Relaxed structures from a DFT study of Au on Al's site at the Sb core of the 30° Shockley partial in AlSb (F-43m)

They can include metastable forms and reference structures, such as a clean host or a free molecule. Learned potentials proposed many of the starting structures, and made any amorphous part.

The defect in the dipole's cell (Al287AuSb288), relaxed in r2SCAN:
576
Lattice="23.3494 -21.4254 1.0394 22.1577 21.4254 -0.9375 0 0 17.4789" pbc="T T T"
Sb 13.612 10.251 -0.395
Al 16.154 11.133 -0.259
Al 31.295 11.142 -0.336
Sb 18.734 6.685 -0.209
Sb 26.313 6.667 -0.178
Al 21.263 7.559 -0.175
Al 28.827 7.553 -0.239
Sb 21.226 10.231 -0.189
Sb 28.792 10.226 -0.245
Al 23.75 11.108 -0.186
Sb 16.18 13.814 -0.232
Al 18.719 14.698 -0.155
Al 26.257 14.653 -0.184
Sb 23.873 3.104 -0.09
Al 18.807 4.014 -0.139
Al 26.387 3.995 -0.117
Sb 23.74 13.779 -0.147
Sb 26.261 17.318 -0.096
Sb 18.785 17.374 -0.062
Al 23.999 0.432 0.039
Al 16.567 0.465 0.037
Al 21.323 18.279 -0.036
Sb 14.105 -0.472 0.105
Al 14.133 -3.152 0.278
Al 29.268 -3.12 0.256
Sb 31.911 -7.566 0.427
Sb 34.462 -3.909 0.418
Al 11.674 -6.84 0.493
Al 34.442 -6.614 0.527
Sb 11.694 -4.2 0.489
Sb 9.133 -7.627 0.63
Al 6.616 -3.273 0.703
Al 37.022 -3.063 0.912
Sb 6.748 -0.631 0.929
Al 4.329 0.446 1.122
Sb 44.892 -0.466 1.173
Al 42.395 0.45 1.235
Sb 37.192 -0.403 1.369
Sb 4.654 3.106 1.361
Al 7.245 3.902 1.502
Sb 7.269 6.617 1.549
Al 37.579 4.083 1.617
Sb 37.62 6.746 1.654
Al 9.801 7.539 1.719
Sb 10.373 -0.554 1.781
Sb 12.455 3.113 1.842
Sb 35.072 3.26 1.809
Al 32.587 7.622 1.803
Sb 32.567 10.284 1.825
Al 12.345 11.173 1.766
Sb 14.921 6.697 1.873
Sb 30.096 6.679 1.938
Sb 17.432 10.252 1.939
Al 27.534 11.112 1.95
Al 14.983 4.023 1.955
Al 30.16 4.002 2.004
Sb 22.53 6.671 2.019
Al 17.457 7.576 1.962
Al 25.051 7.555 2.008
Sb 25.015 10.228 1.996
Al 19.965 11.13 1.994
Sb 19.973 13.806 2.033
Sb 27.523 13.784 1.984
Al 22.5 14.693 2.049
Sb 32.739 -0.453 2.12
Sb 20.079 3.117 2.07
Sb 27.655 3.106 2.071
Al 22.602 3.998 2.083
Sb 22.546 17.369 2.143
Al 25.067 18.27 2.121
Sb 25.301 -0.462 2.219
Al 20.233 0.448 2.24
Al 27.812 0.433 2.182
Al 12.785 0.484 2.206
Sb 17.723 -0.444 2.281
Sb 20.405 -18.296 2.401
Al 22.928 -17.395 2.37
Sb 22.997 -14.719 2.449
Al 22.99 -6.69 2.45
Sb 22.927 -4.016 2.373
Al 17.871 -3.117 2.393
Al 25.449 -3.132 2.381
Al 17.973 -13.803 2.507
Al 25.527 -13.832 2.467
Sb 25.55 -11.153 2.491
Sb 17.976 -11.132 2.529
Al 28.084 -10.273 2.543
Al 20.494 -10.247 2.485
Sb 20.469 -7.574 2.461
Sb 28.074 -7.593 2.506
Al 15.416 -6.696 2.537
Sb 15.367 -4.02 2.478
Sb 30.563 -4.014 2.482
Al 33.089 -3.077 2.534
Al 30.605 -6.691 2.586
Al 10.348 -3.171 2.561
Al 35.053 0.72 2.619
Sb 33.168 -11.187 2.699
Al 12.932 -10.278 2.667
Sb 12.915 -7.612 2.695
Sb 35.714 -7.555 2.744
Al 7.874 -6.748 2.831
Sb 7.872 -4.08 2.884
Al 38.263 -6.698 2.982
Au 8.164 0.447 2.974
Sb 38.321 -4.019 3.072
Al 40.883 -3.141 3.172
Sb 3.06 -0.474 3.261
Al 0.574 0.458 3.304
Sb 41.148 -0.472 3.402
Al 38.651 0.402 3.505
Sb 8.611 3.013 3.717
Sb 38.803 3.104 3.751
Sb 11.101 6.645 3.934
Al 36.367 7.616 3.858
Al 11.126 3.947 3.988
Al 33.869 4.181 4.005
Sb 33.829 6.82 3.993
Al 13.63 7.574 4.038
Sb 13.62 10.265 3.978
Al 31.308 11.145 4.03
Al 28.836 7.567 4.127
Sb 28.799 10.24 4.124
Al 16.158 11.147 4.113
Sb 16.173 13.829 4.143
Sb 16.26 3.122 4.181
Sb 31.427 3.106 4.176
Al 18.796 4.004 4.237
Al 26.389 3.996 4.249
Sb 18.729 6.679 4.163
Sb 26.322 6.671 4.189
Al 21.26 7.561 4.197
Sb 21.233 10.238 4.18
Al 23.758 11.126 4.184
Sb 23.764 13.804 4.221
Al 18.713 14.704 4.221
Al 26.284 14.698 4.182
Al 31.519 0.41 4.33
Sb 23.878 3.107 4.276
Sb 18.766 17.379 4.322
Sb 26.334 17.38 4.27
Al 21.3 18.283 4.342
Sb 21.533 -0.454 4.412
Sb 29.019 -0.463 4.412
Al 24.039 0.436 4.395
Al 16.385 0.456 4.425
Al 21.657 -3.125 4.547
Sb 13.844 -0.455 4.517
Sb 24.172 -18.292 4.551
Al 19.147 -17.398 4.601
Al 26.716 -17.4 4.574
Al 21.734 -13.824 4.64
Sb 24.258 -7.584 4.644
Al 19.207 -6.688 4.647
Sb 19.145 -4.016 4.574
Sb 26.73 -4.029 4.589
Al 14.078 -3.124 4.645
Al 29.255 -3.125 4.632
Sb 19.215 -14.718 4.674
Sb 26.789 -14.721 4.654
Al 29.333 -13.846 4.731
Sb 29.365 -11.158 4.74
Sb 21.751 -11.146 4.667
Al 24.277 -10.259 4.669
Al 16.719 -10.249 4.724
Sb 16.694 -7.579 4.706
Al 26.789 -6.704 4.675
Sb 14.212 -11.152 4.818
Sb 31.916 -7.56 4.795
Al 11.613 -6.66 4.848
Sb 11.556 -3.952 4.827
Sb 34.481 -3.907 4.783
Al 31.902 -10.256 4.857
Al 34.45 -6.612 4.893
Sb 9.127 -7.609 4.999
Al 6.676 -3.085 5.081
Sb 6.864 -0.374 5.194
Al 35.113 0.719 5.233
Al 37.063 -3.096 5.261
Al 4.357 0.47 5.435
Sb 44.814 -0.46 5.57
Al 42.317 0.452 5.644
Sb 37.428 -0.47 5.717
Sb 4.643 3.138 5.713
Al 7.221 3.995 5.796
Sb 7.258 6.683 5.883
Al 37.606 4.084 5.955
Sb 37.63 6.746 6.021
Sb 35.117 3.236 6.133
Al 9.804 7.555 6.08
Al 12.346 11.181 6.137
Sb 12.43 3.068 6.245
Al 32.581 7.632 6.204
Sb 32.566 10.292 6.206
Al 14.967 3.993 6.345
Al 30.151 4.007 6.342
Sb 14.911 6.676 6.251
Sb 30.091 6.683 6.306
Al 17.448 7.565 6.335
Sb 17.431 10.244 6.306
Al 27.532 11.114 6.318
Sb 20.086 3.116 6.437
Sb 27.647 3.106 6.44
Sb 22.533 6.672 6.386
Al 25.054 7.556 6.373
Sb 25.015 10.23 6.364
Al 19.965 11.126 6.363
Sb 19.979 13.803 6.398
Sb 27.514 13.787 6.356
Al 22.506 14.696 6.414
Sb 32.959 -0.392 6.472
Al 22.608 3.999 6.451
Sb 22.558 17.372 6.502
Al 25.078 18.285 6.472
Sb 17.747 -0.451 6.574
Sb 25.271 -0.466 6.609
Al 20.252 0.446 6.568
Al 27.771 0.433 6.582
Al 22.909 -17.389 6.742
Sb 22.923 -4.019 6.748
Al 17.869 -3.123 6.743
Sb 20.385 -18.294 6.775
Sb 22.989 -14.713 6.82
Al 25.519 -13.821 6.835
Sb 20.468 -7.574 6.836
Al 22.988 -6.692 6.823
Sb 15.365 -4.029 6.811
Sb 30.589 -3.991 6.846
Al 25.444 -3.136 6.754
Al 12.655 0.439 6.775
Al 17.98 -13.8 6.873
Sb 17.979 -11.13 6.902
Sb 25.55 -11.143 6.859
Al 28.086 -10.262 6.912
Al 20.496 -10.247 6.857
Sb 28.084 -7.58 6.874
Al 15.42 -6.703 6.888
Al 33.12 -3.041 6.891
Al 12.932 -10.277 6.996
Sb 12.914 -7.612 6.976
Al 30.617 -6.674 6.953
Sb 33.17 -11.175 7.068
Sb 35.711 -7.548 7.118
Al 10.365 -3.253 7.149
Al 7.855 -6.73 7.191
Sb 7.844 -4.056 7.26
Al 38.257 -6.691 7.365
Sb 38.302 -4.011 7.471
Al 7.967 0.515 7.516
Al 40.861 -3.129 7.557
Sb 3.075 -0.457 7.582
Al 0.592 0.465 7.642
Sb 10.346 -0.638 7.767
Sb 41.052 -0.453 7.828
Al 38.548 0.479 7.967
Sb 8.471 3.118 8.014
Sb 38.785 3.154 8.137
Al 36.364 7.62 8.222
Al 11.066 3.935 8.343
Al 33.87 4.056 8.347
Sb 11.072 6.633 8.304
Sb 33.856 6.729 8.348
Sb 13.614 10.256 8.346
Al 13.611 7.562 8.406
Al 31.289 11.153 8.393
Sb 31.393 3.133 8.534
Sb 18.737 6.687 8.532
Al 28.827 7.555 8.499
Sb 28.791 10.228 8.492
Al 16.157 11.135 8.481
Sb 16.181 13.817 8.508
Al 31.606 0.47 8.616
Sb 16.29 3.119 8.553
Sb 23.874 3.103 8.649
Al 18.811 4.015 8.605
Al 26.388 3.995 8.621
Sb 26.313 6.668 8.56
Al 21.266 7.565 8.566
Sb 21.232 10.239 8.551
Al 23.757 11.124 8.554
Sb 23.754 13.799 8.592
Al 18.72 14.7 8.585
Al 26.271 14.691 8.555
Sb 26.295 17.366 8.639
Sb 29.098 -0.453 8.746
Sb 18.784 17.376 8.679
Al 21.321 18.283 8.706
Sb 14.11 -0.484 8.843
Sb 21.487 -0.454 8.789
Al 24 0.43 8.776
Al 16.567 0.459 8.772
Sb 24.172 -18.286 8.912
Al 26.71 -17.38 8.931
Sb 19.127 -4.013 8.942
Al 21.643 -3.125 8.917
Al 19.145 -17.39 8.98
Sb 19.214 -14.712 9.049
Sb 26.786 -14.706 9.02
Al 21.734 -13.82 9.014
Sb 21.755 -11.143 9.039
Al 24.28 -10.257 9.042
Sb 24.265 -7.581 9.014
Al 19.194 -6.688 9.017
Al 26.795 -6.697 9.044
Sb 26.741 -4.021 8.956
Al 14.134 -3.164 9.013
Al 29.269 -3.12 8.994
Al 29.332 -13.837 9.099
Sb 29.364 -11.151 9.111
Al 16.708 -10.252 9.093
Sb 16.678 -7.578 9.076
Sb 14.191 -11.133 9.181
Al 31.901 -10.253 9.227
Sb 31.912 -7.558 9.167
Al 11.678 -6.856 9.214
Sb 11.699 -4.226 9.203
Sb 34.463 -3.905 9.159
Al 34.443 -6.609 9.268
Sb 9.126 -7.612 9.351
Al 6.634 -3.136 9.482
Al 37.024 -3.06 9.654
Sb 6.688 -0.445 9.652
Al 4.24 0.491 9.81
Sb 44.876 -0.462 9.928
Al 42.384 0.452 9.985
Sb 37.198 -0.401 10.114
Sb 4.607 3.146 10.083
Al 7.178 4.012 10.182
Sb 7.242 6.691 10.263
Al 37.58 4.085 10.358
Sb 37.62 6.749 10.394
Sb 35.074 3.261 10.55
Al 9.793 7.552 10.455
Al 32.587 7.619 10.534
Sb 32.567 10.281 10.55
Al 12.345 11.177 10.506
Sb 12.447 3.08 10.575
Sb 14.916 6.687 10.613
Sb 10.425 -0.659 10.7
Al 14.976 4.01 10.697
Al 30.16 4 10.742
Sb 30.096 6.677 10.674
Al 17.453 7.572 10.703
Al 25.051 7.555 10.746
Sb 17.431 10.249 10.678
Sb 25.014 10.228 10.734
Al 19.965 11.131 10.733
Al 27.532 11.112 10.686
Sb 27.52 13.783 10.718
Sb 20.084 3.115 10.811
Sb 27.655 3.104 10.809
Al 22.605 3.998 10.823
Sb 22.531 6.671 10.758
Sb 19.976 13.807 10.772
Al 22.504 14.697 10.788
Sb 32.741 -0.451 10.86
Al 27.811 0.431 10.92
Sb 22.555 17.373 10.881
Al 25.077 18.279 10.854
Sb 25.3 -0.464 10.957
Sb 17.735 -0.45 11.013
Al 12.816 0.449 10.961
Al 20.241 0.446 10.975
Sb 20.399 -18.293 11.142
Al 22.919 -17.388 11.111
Sb 22.925 -4.018 11.111
Al 17.875 -3.123 11.129
Al 25.449 -3.135 11.121
Sb 22.993 -14.713 11.191
Al 17.974 -13.802 11.248
Al 25.521 -13.823 11.211
Sb 25.548 -11.146 11.233
Al 20.494 -10.249 11.226
Sb 20.468 -7.575 11.201
Sb 28.073 -7.587 11.248
Al 22.99 -6.692 11.19
Sb 15.374 -4.032 11.211
Sb 30.563 -4.011 11.223
Sb 17.976 -11.131 11.269
Al 28.082 -10.266 11.286
Al 15.42 -6.706 11.272
Al 30.605 -6.688 11.327
Al 10.392 -3.276 11.317
Al 33.089 -3.075 11.274
Sb 33.168 -11.176 11.439
Al 12.935 -10.289 11.398
Sb 12.92 -7.627 11.419
Al 35.056 0.722 11.361
Sb 35.715 -7.552 11.484
Al 7.87 -6.754 11.559
Sb 7.88 -4.089 11.61
Al 38.264 -6.697 11.723
Al 8.157 0.459 11.73
Sb 38.322 -4.017 11.813
Al 40.885 -3.14 11.914
Sb 3.07 -0.465 11.997
Al 0.582 0.459 12.053
Sb 41.153 -0.471 12.157
Al 38.655 0.404 12.255
Sb 8.507 3.074 12.342
Sb 38.804 3.107 12.494
Al 36.365 7.619 12.599
Al 11.084 3.915 12.693
Al 33.868 4.183 12.744
Sb 11.079 6.619 12.666
Sb 33.827 6.824 12.73
Sb 13.613 10.252 12.716
Al 13.613 7.558 12.774
Al 31.311 11.126 12.759
Sb 16.262 3.117 12.92
Sb 31.427 3.107 12.915
Sb 18.728 6.678 12.902
Sb 26.321 6.667 12.927
Al 21.259 7.559 12.936
Al 28.834 7.562 12.864
Sb 21.231 10.235 12.919
Sb 28.797 10.233 12.859
Al 16.153 11.14 12.852
Al 23.756 11.121 12.923
Sb 16.172 13.824 12.882
Al 26.285 14.686 12.922
Sb 23.879 3.104 13.015
Al 18.797 4.003 12.976
Al 26.39 3.994 12.988
Sb 23.763 13.798 12.959
Al 18.713 14.701 12.96
Sb 26.335 17.365 13.002
Al 24.04 0.434 13.134
Al 31.518 0.411 13.069
Sb 18.77 17.378 13.062
Al 21.307 18.281 13.081
Sb 21.534 -0.456 13.152
Sb 29.018 -0.463 13.151
Al 16.419 0.452 13.164
Sb 24.166 -18.29 13.29
Al 19.149 -17.397 13.346
Al 26.704 -17.388 13.317
Sb 19.145 -4.017 13.314
Sb 26.729 -4.03 13.331
Al 21.657 -3.127 13.287
Sb 13.896 -0.472 13.255
Sb 19.216 -14.717 13.418
Sb 26.785 -14.713 13.4
Al 21.736 -13.824 13.386
Sb 21.751 -11.146 13.411
Al 24.278 -10.261 13.416
Sb 16.692 -7.581 13.448
Sb 24.258 -7.585 13.387
Al 19.205 -6.69 13.387
Al 26.789 -6.706 13.42
Al 14.1 -3.142 13.386
Al 29.254 -3.125 13.372
Al 29.326 -13.833 13.48
Sb 29.363 -11.149 13.486
Al 16.717 -10.25 13.465
Sb 31.916 -7.558 13.536
Sb 34.481 -3.906 13.523
Sb 14.209 -11.149 13.56
Al 31.902 -10.253 13.599
Al 11.628 -6.708 13.587
Al 34.45 -6.611 13.634
Sb 11.595 -4.016 13.576
Sb 9.134 -7.635 13.718
Al 6.698 -3.165 13.844
Al 37.063 -3.096 14.002
Sb 6.956 -0.485 13.964
Al 35.111 0.723 13.976
Al 4.442 0.448 14.131
Sb 44.843 -0.464 14.328
Al 42.337 0.45 14.397
Sb 4.646 3.118 14.441
Sb 37.424 -0.469 14.46
Al 7.208 3.978 14.536
Sb 7.258 6.664 14.621
Al 37.605 4.087 14.697
Sb 37.627 6.749 14.763
Al 9.8 7.545 14.818
Sb 35.115 3.24 14.873
Al 32.58 7.632 14.944
Sb 32.564 10.291 14.946
Al 12.344 11.176 14.875
Sb 12.41 3.062 14.962
Sb 14.905 6.672 14.986
Sb 30.09 6.683 15.046
Sb 17.428 10.241 15.044
Al 14.954 3.99 15.073
Al 30.149 4.007 15.081
Sb 22.531 6.668 15.125
Al 25.052 7.549 15.112
Al 17.444 7.562 15.072
Sb 25.011 10.22 15.102
Al 19.963 11.124 15.101
Al 27.529 11.099 15.056
Sb 19.979 13.801 15.137
Sb 27.512 13.766 15.094
Sb 32.957 -0.391 15.213
Sb 20.086 3.115 15.175
Sb 27.646 3.106 15.18
Al 22.608 3.996 15.19
Al 22.507 14.693 15.153
Sb 22.565 17.371 15.24
Al 25.092 18.273 15.207
Sb 17.757 -0.452 15.323
Al 20.259 0.446 15.312
Al 27.769 0.433 15.322
Sb 25.269 -0.466 15.35
Sb 20.392 -18.295 15.519
Al 22.92 -17.395 15.491
Sb 22.922 -4.018 15.489
Al 17.875 -3.123 15.487
Al 25.444 -3.135 15.495
Al 12.695 0.439 15.48
Sb 22.994 -14.718 15.566
Al 17.978 -13.799 15.615
Al 25.525 -13.828 15.589
Sb 17.976 -11.128 15.644
Sb 25.552 -11.149 15.606
Al 20.494 -10.247 15.599
Sb 20.465 -7.574 15.578
Sb 28.085 -7.587 15.621
Al 15.421 -6.704 15.634
Al 22.987 -6.692 15.564
Sb 15.373 -4.031 15.562
Sb 30.587 -3.991 15.587
Al 33.119 -3.041 15.631
Al 12.931 -10.279 15.746
Al 28.09 -10.271 15.666
Sb 12.915 -7.614 15.736
Al 30.617 -6.675 15.695
Sb 33.169 -11.183 15.806
Sb 35.71 -7.553 15.856
Al 7.871 -6.804 15.928
Al 10.38 -3.31 15.869
Sb 7.874 -4.154 15.991
Al 38.256 -6.694 16.104
Sb 38.302 -4.013 16.21
Al 40.862 -3.132 16.295
Sb 3.181 -0.473 16.318
Al 8.007 0.435 16.291
Sb 10.393 -0.683 16.372
Al 0.663 0.449 16.391
Sb 41.053 -0.455 16.566
Al 38.548 0.479 16.706
Sb 8.473 3.061 16.743
Sb 38.786 3.153 16.877
Sb 11.069 6.619 17.039
Al 36.362 7.622 16.965
Al 11.06 3.917 17.08
Al 33.867 4.06 17.088
Sb 33.853 6.732 17.091
Al 13.607 7.557 17.144
Sb 16.283 3.122 17.285
Sb 31.391 3.134 17.274
Al 31.604 0.471 17.356
Sb 21.486 -0.453 17.535
Sb 29.096 -0.453 17.486
Sb 24.196 -18.298 17.656
Al 19.148 -17.392 17.721
Al 26.742 -17.414 17.687
Sb 19.128 -4.011 17.688
Sb 26.74 -4.02 17.697
Al 21.643 -3.124 17.659
Sb 19.214 -14.713 17.788
Sb 26.801 -14.734 17.767
Al 21.734 -13.822 17.755
Sb 21.755 -11.145 17.779
Al 24.28 -10.258 17.783
Al 16.706 -10.249 17.836
Sb 16.676 -7.576 17.822
Sb 24.265 -7.581 17.754
Al 19.192 -6.686 17.759
Al 26.795 -6.697 17.785
Al 29.351 -13.881 17.859
Sb 29.371 -11.184 17.861
Sb 14.188 -11.131 17.93
Al 31.901 -10.263 17.968
